{"compound": "Y2Fe2CuNi6Pt", "space_group": "P-6m2", "system": "superlattice with 1/1 periodicity", "method": "MACE-MPA-0 (machine-learned potential)", "energy of formation [eV/atom]": -0.30}
{"compound": "Co2AgPd", "space_group": "P-6m2", "system": "1 + 1 superlattice", "method": "PBE", "density of states within about 0.4 eV of the Fermi level [states/eV per atom]": 1.133, "spin polarisation near the Fermi level [%]": -73.28, "largest spin moment on one atom [μB]": 1.862}